gaseous GeFCl2, name: dichlorofluorogermyl radical
functional: ωB97M-V//ωB97X-D3(BJ)
ΔE for cation relaxation from the neutral equilibrium structure: -1.23 eV
negative-ion energy change on relaxing from the neutral's geometry: -0.93 eV

the aqueous oxidation of the Ge-S bond of GeH2(OH)-SGeH3 (a cluster model of GeS2) by Br2, 3 further explicit waters, etchant at 1 mol/L, multistep oxidation
functional: LC-ωPBE-D3(BJ)/SMD//B3LYP-D4
remark: this method missed its lab check
Gibbs free energy of the reactant complex relative to the separated reactants at 25 °C: 29.5 kJ mol⁻¹
free energy of INT1 (bond still intact) relative to isolated reactants at 25 °C: 30.8 kJ mol⁻¹
G$_{rel}$ of intermediate 2 after bond scission and attachment of a new group to the center (25 °C, reference: separated reactants): -21.2 kJ mol⁻¹
G$_{rel}$ of intermediate 3 (bond cleaved, new substituent on the central atom, 25 °C, zero at isolated reactants): -15.3 kJ mol⁻¹
relative Gibbs energy of the post-reaction complex (25 °C, separated reactants as zero): -26.0 kJ mol⁻¹